the surface reaction Ru(CO)2(ads) → Ru(CO)(ads) + CO(ads) on Ru(0001) at an initial CO coverage of 7.9 nm⁻² (1.02 nm² cell) was studied in rev-vdW-DF2 (remark: the barrier may be too high, as the path starts above the reactants' lowest state), where its Ru-C bond length in the transition state (breaking bond) equals 3.26 angstrom, its magnitude of the imaginary frequency at the transition state in the rigid-slab approximation equals 132 1/cm, its net Bader charge of the adsorbate at the transition state equals -0.18 e and its zero-point vibrational energy correction to the forward reaction barrier equals -0.04 eV.